Relaxed structures from a DFT study of these cases:
- an N dangling bond (backed by two Ga and one Al) with added F near the interface of Si3N4 on the polar faces of Al0.25Ga0.75N
- an N dangling bond (backed by two Ga and one Al) near the interface of Si3N4 on the polar faces of Al0.25Ga0.75N

They can include metastable forms and reference structures, such as a clean host or a free molecule. Learned potentials proposed many of the starting structures, and made any amorphous part.

A periodic cell (Al20FGa55H20N146Si50, charge +1, net moment 1 μB), relaxed in r2SCAN:
292
Lattice="11.4786 0 0 -0.4415 11.4701 0 -0.3003 -0.2072 23.7841" pbc="T T T"
N 10.326 1.158 0.42
N 0.069 6.59 0.531
N 1.98 0.261 0.637
N 7.028 1.958 0.738
N 9.19 4.393 0.69
N 3.857 2.702 0.839
N 0.786 3.5 0.835
N 6.096 4.993 0.757
N 10.634 9.67 0.801
N 4.203 11.056 0.756
N 3.132 5.76 0.927
N 8.348 7.348 0.904
N 2.167 8.795 0.872
N 7.468 10.393 0.886
Al 0.551 1.614 1.209
Ga 8.779 2.477 1.228
N 5.295 7.994 1.202
Al 9.279 10.939 1.242
Ga 6.497 0.237 1.279
Ga 10.19 7.83 1.315
Ga 5.736 3.168 1.387
Ga 10.972 4.841 1.406
Ga 7.846 5.556 1.442
Ga 1.819 6.984 1.383
Al 0.923 10.093 1.386
Ga 2.605 4.082 1.473
Al 4.778 6.213 1.473
Ga 7.053 8.617 1.542
Ga 3.929 9.293 1.5
Ga 3.512 0.953 1.632
N 0.46 1.666 3.146
N 8.834 2.485 3.222
N 9.244 10.911 3.164
N 6.536 0.176 3.278
N 5.697 3.292 3.345
N 10.996 4.805 3.311
N 10.141 7.818 3.275
N 0.899 10.088 3.281
N 2.606 4.034 3.413
N 7.849 5.528 3.361
N 4.839 6.283 3.4
N 1.76 7.082 3.38
N 3.915 9.308 3.448
N 3.514 0.954 3.489
N 6.996 8.6 3.454
Ga 10.156 1.206 3.871
Ga 7.028 1.967 3.899
Ga 0.837 3.465 3.934
Ga 9.225 4.26 3.943
Ga 10.569 9.632 3.897
Ga 7.474 10.432 3.937
Ga 1.712 0.409 3.988
Ga 3.946 2.773 4.038
Al 6.12 5.029 3.983
Al 3.058 5.808 3.954
Ga -0.006 6.577 3.994
Ga 8.37 7.323 3.975
Al 5.244 8.055 3.997
Al 2.162 8.835 3.992
Ga 4.398 11.105 4.051
N 10.134 1.213 5.837
N 1.713 0.443 5.92
N 7.011 1.936 5.875
N 0.792 3.514 5.893
N 9.27 4.283 5.888
N 6.131 5.024 5.862
N 3.014 5.829 5.866
N -0.014 6.542 5.938
N 8.359 7.347 5.905
N 5.214 8.115 5.883
N 2.174 8.842 5.893
N 10.559 9.641 5.851
N 7.443 10.452 5.892
N 3.922 2.745 5.958
N 4.398 11.118 5.991
Al 6.574 0.202 6.535
Ga 8.787 2.477 6.489
Ga 5.705 3.244 6.545
Ga 2.58 4.039 6.535
Al 11.001 4.783 6.511
Ga 7.897 5.546 6.498
Ga 4.798 6.309 6.52
Al 1.734 7.085 6.497
Ga 10.132 7.864 6.527
Ga 6.997 8.636 6.492
Al 3.912 9.35 6.52
Ga 9.234 10.908 6.519
Ga 3.483 0.952 6.58
Ga 0.398 1.725 6.568
Ga 0.844 10.123 6.566
N 6.552 0.213 8.434
N 8.772 2.494 8.436
N 11.004 4.786 8.407
N 7.841 5.554 8.429
N 1.733 7.096 8.383
N 6.959 8.628 8.437
N 3.931 9.329 8.41
N 3.437 0.997 8.535
N 0.428 1.696 8.531
N 5.65 3.28 8.497
N 2.618 4.003 8.488
N 4.841 6.316 8.477
N 10.116 7.912 8.466
N 0.856 10.189 8.53
N 9.227 10.913 8.474
Ga 9.209 4.309 9.021
Ga -0.033 6.602 9.028
Ga 8.325 7.363 9.016
Al 5.235 8.096 9.027
Ga 10.095 1.23 9.11
Ga 6.997 1.992 9.098
Al 3.912 2.757 9.106
Ga 0.847 3.517 9.137
Al 6.121 5.035 9.052
Ga 3.031 5.817 9.088
Ga 2.166 8.855 9.12
Ga 7.444 10.407 9.082
Ga 4.326 11.129 9.074
Al 1.73 0.452 9.18
Ga 10.566 9.691 9.195
N 9.189 4.325 10.944
N 6.131 5.016 10.944
N 8.341 7.397 10.926
N 5.216 8.11 10.913
N 3.906 2.776 11.005
N 2.968 5.855 11.031
N -0.024 6.654 10.952
N 7.438 10.42 11.043
N 4.273 11.058 11.018
N 1.698 0.464 11.111
N 10.069 1.301 11.054
N 7.04 1.983 11.07
N 0.814 3.504 11.13
N 2.183 8.813 11.085
N 10.561 9.763 11.214
Ga 10.96 4.877 11.524
Ga 4.788 6.3 11.544
Ga 6.477 0.167 11.611
Al 8.786 2.592 11.574
Ga 5.676 3.246 11.63
Ga 7.859 5.64 11.589
Ga 10.089 7.913 11.62
Ga 6.984 8.612 11.575
Al 3.929 9.277 11.619
Ga 3.491 0.982 11.708
Al 0.351 1.716 11.658
Al 1.667 7.078 11.678
Ga 2.599 4.072 11.767
Ga 9.13 11.032 11.765
Ga 0.947 10.121 11.878
H 0.211 1.528 13.233
H 3.814 1.165 13.3
N 6.093 -0.008 13.448
N 8.926 2.974 13.375
N 10.767 5.222 13.446
N 5.008 6.172 13.438
N 8.052 5.812 13.513
N 1.375 7.159 13.548
N 9.967 7.848 13.52
N 6.968 8.347 13.475
N 2.929 4.324 13.638
N 4.043 8.718 13.575
N 5.564 3.187 13.72
N 8.997 0.01 13.822
N 1.574 9.835 13.82
H 6.534 3.44 13.941
H -0.04 4.558 13.864
Si 9.121 4.596 13.933
Si 8.365 7.462 14.045
H 4.224 9.659 13.961
Si -0.236 6.858 14.113
Si 5.482 7.672 14.067
Si 4.528 4.726 14.168
H 0.433 2.68 14.266
Si 2.367 8.339 14.33
Si 5.576 1.36 14.417
H 9.313 10.998 14.365
Si 8.822 1.742 14.541
Si 6.94 11.2 14.542
N 0.543 3.407 14.988
N 7.242 1.425 15.139
Si 2.164 3.927 15.105
Si 0.884 10.61 15.105
N 1.515 0.82 15.348
N 10.657 10.668 15.506
N 9.178 4.334 15.599
N 10.073 1.853 15.748
N 3.381 2.77 15.67
N 4.648 0.523 15.785
N 5.677 7.726 15.786
N 8.417 7.918 15.766
N 4.659 4.935 15.886
N -0.404 6.791 15.859
N 6.582 10.279 15.933
Si 10.598 3.47 16.002
N 2.768 8 16.023
Si -0.118 0.825 16.106
Si 3.012 1.208 16.093
H 9.027 5.123 16.215
N 1.94 5.218 16.291
Si 6.997 8.66 16.406
H 6.621 2.267 16.67
Si 4.6 3.431 16.704
Si 9.795 7.607 16.741
N 1.25 10.017 16.744
Si 4.335 7.937 16.767
Si 5.153 10.899 16.835
Si 0.476 5.737 16.991
Si 3.437 5.402 17.077
Si -0.398 10.22 17.134
N 5.952 2.663 17.355
N 4.16 9.588 17.358
N 11.046 4.2 17.453
Si 2.447 9.136 17.472
N 2.602 1.327 17.738
H 6.791 6.126 17.737
N -0.183 0.339 17.828
N 10.252 8.945 17.765
N 9.394 6.448 17.923
N 3.623 3.959 18.042
N 4.072 6.691 17.985
H 2.02 0.609 18.145
H 8.926 2.142 18.175
N 6.926 8.872 18.153
N 6.516 0.201 18.26
N 0.593 6.707 18.412
Si 7.929 6.087 18.669
Si 5.998 1.759 18.811
Si 2.852 2.643 18.759
N 9.608 2.219 18.933
Si 10.047 3.899 18.898
Si 7.193 10.478 18.881
N 8.393 4.539 19.242
Si 10.581 6.468 19.205
N 2.025 8.769 19.17
Si 10.338 0.701 19.25
N 8.887 10.713 19.351
Si 10.09 9.307 19.459
N 4.286 1.969 19.688
Si 4.248 6.23 19.712
Si 6.359 8.157 19.709
Si 1.566 7.24 19.772
N 1.62 3.045 19.901
N 10.993 4.916 19.92
N 5.423 4.863 20.052
N 2.55 5.833 20.107
N 9.925 7.749 20.116
N 3.767 10.457 20.148
N 6.591 2.572 20.208
N 7.472 6.924 20.152
N 2.13 0.401 20.287
Si 7.152 4.194 20.335
N 4.797 7.797 20.299
N -0.03 9.943 20.312
N 6.625 9.764 20.383
Si 1.811 10.1 20.38
Si 1.218 4.653 20.459
Si 3.812 0.515 20.628
Si 5.007 3.275 20.607
N 10.994 1.033 20.933
Si 1.159 1.623 20.884
H -0.376 10.695 20.904
Si 8.782 7.36 21.305
Si 4.278 9.264 21.346
N 0.689 7.339 21.38
H 0.219 8.247 21.361
N 5.876 10.094 21.684
Si 7.629 10.09 21.789
N 8.494 0.3 22.013
N 7.34 4.389 22.075
N 2.414 9.731 22.07
N 4.504 3.532 22.219
N 0.823 4.828 22.172
N 9.58 6.009 22.203
N 8.522 8.763 22.212
H 7.629 0.779 22.28
N 3.856 0.871 22.327
Si 9.889 1.303 22.345
N 1.602 2.272 22.435
N 10.113 3.07 22.393
H 5.326 6.1 22.407
Si -0.128 6.232 22.482
Si 8.963 4.42 22.708
F 4.349 8.361 22.743
Si 5.726 4.742 22.789
Si 3.365 2.391 22.898
Si 0.365 3.382 22.895
Si 2.697 10.996 23.181
H 1.958 8.6 23.622
H 10.278 9.405 23.559
H 7.998 7.27 23.676
H 6.936 9.99 23.699

A periodic cell (Al20FGa55H20N146Si50, charge +4), relaxed in r2SCAN:
292
Lattice="11.4786 0 0 -0.4415 11.4701 0 -0.3003 -0.2072 23.7841" pbc="T T T"
N 10.358 1.146 0.406
N 0.09 6.565 0.549
N 2.059 0.184 0.555
N 7.057 1.939 0.693
N 9.209 4.381 0.692
N 4.269 11.014 0.727
N 3.882 2.672 0.829
N 0.82 3.479 0.833
N 6.12 4.978 0.752
N 2.21 8.764 0.836
N 10.663 9.644 0.78
N 7.535 10.373 0.806
N 3.156 5.746 0.881
N 8.361 7.338 0.886
N 5.306 8.025 0.961
Ga 6.568 0.202 1.248
Al 0.57 1.607 1.219
Ga 8.777 2.482 1.262
Ga 10.207 7.814 1.332
Al 9.319 10.919 1.254
Ga 5.767 3.14 1.393
Ga 10.993 4.814 1.427
Al 4.796 6.202 1.446
Ga 1.846 6.954 1.405
Al 0.954 10.059 1.364
Ga 2.644 4.072 1.479
Ga 7.867 5.546 1.459
Ga 7.085 8.632 1.522
Ga 3.937 9.295 1.544
Ga 3.547 0.919 1.616
N 0.49 1.648 3.133
N 6.568 0.161 3.242
N 8.854 2.476 3.223
N 9.272 10.9 3.159
N 5.721 3.282 3.333
N 11.018 4.79 3.316
N 10.157 7.808 3.271
N 0.93 10.072 3.253
N 2.635 4.03 3.404
N 7.87 5.521 3.361
N 4.867 6.304 3.35
N 1.781 7.072 3.372
N 7.001 8.593 3.413
N 3.943 9.291 3.441
N 3.539 0.935 3.464
Ga 10.179 1.195 3.878
Ga 7.047 1.952 3.907
Ga 0.866 3.456 3.943
Ga 10.596 9.623 3.9
Ga 7.498 10.42 3.937
Ga 1.738 0.392 3.987
Ga 3.968 2.759 4.035
Ga 9.244 4.254 3.959
Al 6.136 5.028 3.975
Al 3.086 5.806 3.96
Ga 0.011 6.566 4.002
Ga 8.381 7.321 3.978
Al 5.271 8.049 4.02
Al 2.179 8.824 4
Ga 4.433 11.101 4.05
N 10.151 1.212 5.833
N 10.578 9.638 5.846
N 1.73 0.438 5.912
N 7.025 1.931 5.87
N 3.936 2.74 5.949
N 0.809 3.511 5.891
N 9.282 4.281 5.891
N 6.139 5.026 5.85
N 3.032 5.83 5.861
N 0 6.54 5.937
N 8.369 7.349 5.899
N 5.23 8.114 5.887
N 2.19 8.841 5.89
N 7.458 10.448 5.883
N 4.415 11.115 5.981
Al 6.591 0.199 6.537
Ga 8.801 2.475 6.495
Ga 5.719 3.244 6.543
Ga 2.596 4.037 6.536
Al 11.014 4.781 6.517
Ga 7.906 5.547 6.499
Ga 4.811 6.307 6.531
Al 1.747 7.084 6.503
Ga 10.144 7.862 6.529
Ga 7.014 8.636 6.502
Al 3.925 9.35 6.526
Ga 9.25 10.906 6.519
Ga 3.498 0.95 6.58
Ga 0.414 1.722 6.57
Ga 0.859 10.122 6.571
N 6.561 0.216 8.434
N 8.778 2.497 8.439
N 11.01 4.791 8.412
N 7.847 5.559 8.429
N 1.736 7.103 8.387
N 6.965 8.632 8.44
N 3.936 9.334 8.415
N 3.445 1.002 8.535
N 0.436 1.699 8.533
N 5.659 3.284 8.495
N 2.624 4.008 8.488
N 4.846 6.322 8.48
N 10.121 7.915 8.467
N 0.863 10.195 8.535
N 9.235 10.919 8.473
Ga 9.214 4.312 9.025
Al 6.128 5.04 9.05
Ga -0.03 6.608 9.033
Ga 8.33 7.366 9.02
Al 5.241 8.102 9.029
Ga 10.103 1.236 9.112
Ga 7.004 1.996 9.1
Al 3.92 2.765 9.098
Ga 0.85 3.522 9.135
Ga 3.033 5.823 9.085
Ga 2.169 8.86 9.124
Ga 7.453 10.41 9.078
Ga 4.335 11.135 9.065
Al 1.735 0.459 9.177
Ga 10.571 9.694 9.189
N 6.128 5.03 10.942
N 8.337 7.407 10.935
N 5.213 8.123 10.918
N 3.908 2.788 11.008
N 9.186 4.332 10.953
N 2.963 5.866 11.031
N -0.031 6.667 10.962
N 7.442 10.425 11.041
N 4.274 11.069 11.018
N 1.707 0.48 11.128
N 10.073 1.312 11.062
N 7.04 1.988 11.079
N 0.808 3.515 11.134
N 2.176 8.828 11.101
N 10.56 9.773 11.218
Ga 10.954 4.889 11.525
Ga 4.784 6.311 11.53
Ga 6.485 0.167 11.604
Al 8.786 2.599 11.583
Ga 5.684 3.264 11.624
Ga 7.855 5.647 11.583
Ga 10.082 7.925 11.623
Ga 6.981 8.623 11.574
Al 3.925 9.289 11.611
Ga 3.509 0.997 11.655
Al 0.351 1.732 11.666
Al 1.661 7.087 11.678
Ga 9.13 11.042 11.746
Ga 2.588 4.085 11.751
Ga 0.933 10.137 11.866
H 0.222 1.535 13.248
H 3.963 1.233 13.333
N 6.068 -0.055 13.437
N 8.918 2.985 13.393
N 4.981 6.189 13.432
N 10.751 5.246 13.461
N 8.03 5.823 13.517
N 9.942 7.871 13.539
N 6.945 8.364 13.487
N 2.905 4.326 13.631
N 1.359 7.176 13.56
N 4.016 8.735 13.587
N 5.542 3.216 13.71
N 8.964 0.033 13.839
H -0.056 4.579 13.864
Si 9.103 4.611 13.936
N 1.537 9.857 13.874
H 6.508 3.456 13.96
Si 8.337 7.467 14.037
H 4.211 9.684 13.951
Si 4.509 4.734 14.14
Si -0.256 6.882 14.112
Si 5.456 7.685 14.053
Si 5.472 1.34 14.324
H 0.394 2.677 14.265
Si 2.344 8.366 14.316
H 9.271 11.005 14.363
Si 6.906 11.212 14.537
Si 8.767 1.757 14.554
N 0.514 3.399 14.996
N 7.17 1.429 15.119
Si 2.128 3.935 15.082
Si 0.818 10.598 15.155
N 1.445 0.801 15.428
N 9.161 4.361 15.608
N 10.593 10.657 15.563
N 3.327 2.774 15.681
N 4.583 0.506 15.767
N 10.015 1.873 15.801
N 5.641 7.731 15.791
N 8.372 7.912 15.786
N 4.629 4.946 15.869
N -0.416 6.845 15.885
N 6.551 10.28 15.945
Si 10.576 3.494 16.004
N 2.745 8.054 16.037
Si -0.196 0.825 16.137
Si 2.969 1.211 16.102
H 8.998 5.149 16.218
N 1.91 5.251 16.266
Si 6.956 8.66 16.404
H 6.562 2.243 16.6
Si 4.571 3.441 16.673
Si 9.745 7.601 16.74
Si 4.314 7.94 16.767
Si 5.115 10.922 16.784
N 1.159 10.003 16.866
Si 3.407 5.412 17.032
Si 0.476 5.793 16.988
Si -0.498 10.214 17.178
N 5.919 2.664 17.312
Si 2.456 9.174 17.427
N 4.146 9.607 17.408
N 11.042 4.237 17.461
N 2.58 1.313 17.762
H 6.779 6.159 17.786
N 10.109 8.968 17.805
N 11.163 0.297 17.905
N 9.392 6.452 17.946
N 3.595 3.988 18.031
N 4.013 6.699 17.976
H 1.967 0.608 18.142
H 8.968 2.149 18.144
N 6.505 0.232 18.213
N 6.846 8.867 18.205
N 0.624 6.825 18.442
Si 2.824 2.669 18.728
Si 7.926 6.099 18.704
Si 5.98 1.787 18.766
Si 10.048 3.918 18.897
Si 7.013 10.455 18.885
N 9.576 2.24 18.962
Si 10.606 6.452 19.197
Si 10.292 0.747 19.318
N 8.402 4.557 19.269
N 2.246 8.838 19.463
Si 9.991 9.22 19.485
Si 4.237 6.135 19.649
N 8.755 10.646 19.617
N 4.234 2.011 19.681
Si 6.35 8.159 19.801
N 1.592 3.001 19.892
N 11.022 4.923 19.912
Si 1.58 7.21 19.867
N 5.435 4.854 20.021
N 2.549 5.799 20.13
N 9.959 7.684 20.146
N 4.308 10.724 20.105
N 6.569 2.556 20.178
N 7.476 6.956 20.205
N 2.155 0.282 20.311
Si 7.171 4.152 20.342
N 4.751 7.739 20.28
N -0.221 9.93 20.407
Si 1.211 4.614 20.477
N 6.491 9.854 20.526
Si 1.458 10.061 20.539
Si 3.834 0.576 20.626
Si 5.001 3.283 20.594
Si 3.838 9.176 20.716
Si 1.179 1.592 20.887
H -0.548 10.799 20.863
N 11.005 0.999 20.957
N 5.248 10.255 21.226
Si 8.805 7.36 21.335
Si 8.051 10.281 21.338
N 0.704 7.33 21.446
H 0.143 8.179 21.421
N 2.544 9.694 21.914
N 8.49 0.406 21.976
N 7.359 4.351 22.068
N 8.582 8.891 22.056
N 4.518 3.509 22.208
N 0.838 4.811 22.178
N 9.582 6.017 22.232
N 3.877 0.846 22.306
Si 9.896 1.347 22.406
N 1.628 2.245 22.419
N 10.149 3.085 22.385
H 5.348 6.03 22.354
H 7.663 0.69 22.512
Si -0.118 6.199 22.537
Si 8.974 4.41 22.725
Si 5.75 4.702 22.799
Si 3.389 2.373 22.902
Si 0.397 3.365 22.908
Si 2.804 10.952 23.181
F 4.986 8.026 23.283
H 10.293 9.39 23.54
H 2.002 8.483 23.602
H 7.195 9.96 23.593
H 8 7.191 23.658

A periodic cell (Al20FGa55H20N146Si50, charge +2), relaxed in r2SCAN:
292
Lattice="11.4786 0 0 -0.4415 11.4701 0 -0.3003 -0.2072 23.7841" pbc="T T T"
N 10.333 1.168 0.414
N 0.085 6.614 0.534
N 1.982 0.302 0.662
N 7.019 1.985 0.725
N 9.195 4.411 0.689
N 6.104 5.029 0.748
N 0.79 3.524 0.832
N 2.173 8.85 0.848
N 10.645 9.697 0.813
N 4.189 11.095 0.765
N 3.844 2.756 0.86
N 3.148 5.809 0.917
N 8.361 7.38 0.91
N 7.483 10.42 0.894
N 5.308 8.045 1.083
Al 0.535 1.654 1.238
Ga 6.514 0.259 1.301
Ga 8.759 2.51 1.25
Ga 10.188 7.857 1.33
Al 9.28 10.952 1.268
Ga 5.745 3.216 1.401
Ga 10.976 4.866 1.416
Ga 7.849 5.596 1.446
Ga 1.838 7.025 1.402
Al 0.925 10.114 1.415
Ga 2.612 4.151 1.5
Al 4.801 6.343 1.457
Ga 6.987 8.617 1.546
Ga 3.993 9.275 1.494
Ga 3.537 1.016 1.69
N 0.463 1.691 3.156
N 8.836 2.506 3.228
N 9.257 10.938 3.178
N 6.542 0.2 3.286
N 11.001 4.828 3.315
N 10.156 7.839 3.282
N 0.906 10.114 3.293
N 5.704 3.311 3.35
N 2.605 4.063 3.428
N 7.855 5.551 3.361
N 4.836 6.287 3.409
N 1.769 7.113 3.385
N 3.518 0.988 3.525
N 7.028 8.631 3.473
N 3.908 9.347 3.452
Ga 10.157 1.229 3.885
Ga 7.029 1.987 3.914
Ga 0.841 3.492 3.949
Ga 9.226 4.288 3.949
Al 5.255 8.075 3.943
Ga 10.574 9.652 3.91
Ga 7.483 10.444 3.946
Ga 1.713 0.433 4.006
Al 6.118 5.058 3.985
Al 3.076 5.838 3.967
Ga 0.005 6.602 4.001
Ga 8.375 7.352 3.981
Al 2.176 8.864 4.005
Ga 3.953 2.813 4.058
Ga 4.404 11.117 4.063
N 10.141 1.233 5.846
N 1.718 0.463 5.933
N 7.016 1.955 5.884
N 0.798 3.532 5.904
N 9.277 4.299 5.892
N 6.14 5.041 5.867
N 3.016 5.85 5.877
N -0.007 6.559 5.944
N 8.37 7.362 5.913
N 5.22 8.135 5.861
N 2.177 8.862 5.904
N 10.567 9.659 5.861
N 7.45 10.476 5.903
N 3.928 2.77 5.973
N 4.405 11.14 6.003
Al 6.582 0.22 6.541
Ga 8.793 2.496 6.494
Ga 2.586 4.064 6.543
Al 11.006 4.802 6.515
Ga 7.903 5.565 6.499
Ga 4.808 6.336 6.508
Al 1.74 7.104 6.503
Ga 10.137 7.88 6.53
Ga 6.998 8.651 6.478
Al 3.924 9.363 6.513
Ga 9.238 10.925 6.523
Ga 3.491 0.972 6.584
Ga 0.403 1.744 6.577
Ga 5.714 3.267 6.552
Ga 0.851 10.141 6.573
N 6.559 0.226 8.441
N 8.778 2.506 8.441
N 11.01 4.799 8.413
N 7.848 5.567 8.433
N 1.738 7.111 8.389
N 6.964 8.639 8.432
N 3.94 9.341 8.411
N 3.444 1.012 8.544
N 0.434 1.71 8.541
N 5.658 3.293 8.505
N 2.624 4.017 8.498
N 4.847 6.331 8.474
N 10.123 7.926 8.472
N 0.863 10.205 8.54
N 9.234 10.927 8.479
Ga 9.214 4.321 9.019
Al 6.127 5.051 9.046
Ga -0.028 6.616 9.027
Ga 8.329 7.377 9.011
Al 5.243 8.107 9.023
Ga 10.101 1.243 9.11
Ga 7.003 2.003 9.098
Al 3.92 2.773 9.102
Ga 0.853 3.531 9.136
Ga 3.04 5.833 9.083
Ga 2.174 8.868 9.114
Ga 7.451 10.414 9.073
Ga 4.335 11.14 9.063
Al 1.737 0.467 9.179
Ga 10.572 9.703 9.19
N 9.194 4.329 10.945
N 6.135 5.029 10.94
N 8.345 7.406 10.928
N 5.221 8.117 10.916
N 3.917 2.785 11.011
N 2.975 5.863 11.032
N -0.019 6.663 10.954
N 7.447 10.421 11.038
N 4.279 11.066 11.018
N 1.714 0.479 11.127
N 10.077 1.308 11.058
N 7.046 1.986 11.074
N 0.82 3.513 11.134
N 2.189 8.822 11.084
N 10.568 9.773 11.216
Ga 10.964 4.884 11.513
Ga 4.794 6.307 11.54
Ga 6.491 0.165 11.602
Al 8.791 2.595 11.57
Ga 5.693 3.261 11.624
Ga 7.865 5.645 11.574
Ga 10.095 7.922 11.611
Ga 6.988 8.619 11.573
Al 3.933 9.283 11.611
Ga 3.515 0.993 11.664
Al 0.355 1.729 11.659
Al 1.673 7.085 11.668
Ga 2.603 4.084 11.758
Ga 9.135 11.038 11.751
Ga 0.95 10.127 11.861
H 0.21 1.533 13.236
H 3.968 1.217 13.33
N 6.086 -0.057 13.434
N 8.921 2.972 13.376
N 10.77 5.221 13.439
N 5.003 6.17 13.444
N 8.051 5.807 13.502
N 1.383 7.158 13.545
N 9.969 7.846 13.518
N 6.963 8.345 13.482
N 2.944 4.306 13.634
N 4.038 8.717 13.577
N 5.572 3.197 13.702
N 8.974 0.016 13.827
H -0.035 4.556 13.848
N 1.574 9.84 13.813
H 6.541 3.427 13.946
Si 9.122 4.594 13.921
H 4.228 9.663 13.949
Si 8.364 7.45 14.021
Si -0.231 6.853 14.095
Si 5.473 7.67 14.061
H 0.43 2.674 14.241
Si 4.546 4.709 14.158
Si 5.493 1.324 14.339
Si 2.366 8.346 14.315
H 9.294 11.003 14.358
Si 8.789 1.742 14.537
Si 6.919 11.205 14.541
N 0.549 3.391 14.976
N 7.195 1.42 15.12
Si 2.172 3.902 15.086
Si 0.862 10.605 15.085
N 1.496 0.812 15.348
N 10.633 10.666 15.483
N 9.186 4.338 15.59
N 3.387 2.74 15.664
N 4.612 0.464 15.768
N 10.051 1.852 15.752
N -0.386 6.783 15.848
N 5.653 7.734 15.792
N 8.411 7.889 15.751
N 4.684 4.896 15.89
N 6.566 10.277 15.945
Si 10.601 3.466 15.981
N 2.765 8.028 16.028
Si -0.139 0.821 16.087
Si 3.001 1.181 16.08
H 9.047 5.131 16.202
N 1.963 5.198 16.278
Si 6.998 8.648 16.367
H 6.594 2.168 16.648
Si 4.617 3.385 16.692
Si 9.794 7.574 16.709
N 1.213 10.007 16.73
Si 4.318 7.928 16.783
Si 5.115 10.87 16.82
Si 0.501 5.727 16.97
Si 3.455 5.355 17.061
Si -0.436 10.205 17.101
N 5.947 2.586 17.354
N 11.069 4.187 17.436
Si 2.411 9.14 17.454
N 4.139 9.573 17.459
N 2.61 1.285 17.734
H 6.808 6.104 17.741
N 10.217 8.928 17.735
N -0.193 0.313 17.819
N 9.419 6.409 17.896
N 3.643 3.911 18.048
N 4.056 6.659 17.975
H 1.954 0.607 18.09
H 8.977 2.135 18.102
N 6.964 8.843 18.122
N 6.437 0.129 18.315
N 0.633 6.71 18.398
Si 7.97 6.014 18.645
Si 5.995 1.717 18.822
Si 2.86 2.596 18.755
N 9.615 2.2 18.898
Si 10.076 3.873 18.875
Si 7.172 10.449 18.862
Si 10.323 0.689 19.226
N 8.41 4.475 19.216
Si 10.614 6.44 19.168
N 1.961 8.84 19.201
N 8.845 10.71 19.313
Si 9.984 9.27 19.407
Si 6.495 8.07 19.628
N 4.287 1.862 19.736
Si 4.269 6.136 19.663
Si 1.578 7.248 19.78
N 1.636 3.03 19.892
N 11.019 4.899 19.896
N 5.436 4.8 20.017
N 2.571 5.839 20.115
N 7.544 6.845 20.141
N 9.954 7.712 20.079
N 2.105 0.369 20.221
N 6.597 2.526 20.212
N 4.922 7.711 20.199
Si 7.174 4.148 20.328
N -0.228 9.964 20.335
N 6.706 9.656 20.378
Si 1.478 10.095 20.368
Si 1.23 4.645 20.46
Si 5.022 3.224 20.627
Si 3.718 0.505 20.776
N 10.981 1.027 20.917
Si 1.139 1.626 20.865
H -0.583 10.735 20.905
N 3.457 10.226 20.974
Si 8.85 7.3 21.3
H 0.139 8.198 21.347
N 0.705 7.351 21.39
Si 4.56 8.93 21.358
N 5.97 9.882 21.712
Si 7.73 10.034 21.779
N 8.506 0.253 22.014
N 2.258 10.013 21.969
N 7.354 4.372 22.058
N 4.504 3.553 22.216
N 0.84 4.821 22.167
N 9.62 5.976 22.192
N 8.63 8.725 22.183
H 5.368 6.097 22.349
H 7.654 0.69 22.382
N 3.815 0.94 22.397
Si 9.888 1.297 22.369
N 1.582 2.267 22.419
N 10.112 3.062 22.381
Si -0.098 6.224 22.512
F 3.866 8.125 22.512
Si 8.97 4.407 22.715
Si 5.747 4.757 22.796
Si 3.339 2.472 22.932
Si 0.353 3.382 22.899
Si 2.625 11.122 23.311
H 1.962 8.547 23.616
H 10.294 9.426 23.573
H 7.993 7.297 23.685
H 6.951 10.015 23.71
